Computed values

Gd2Po4O11 (C2/c) by HSE06 → computed least direct gap 3.33 eV, computed band gap with spin-orbit coupling 2.54 eV
hexagonal P3 Pr1 Zn3 (P6_3/mmc, #194) by HSE06 (remark: 4f levels left out) → computed least direct gap 1.64 eV, computed band gap with spin-orbit coupling 0.44 eV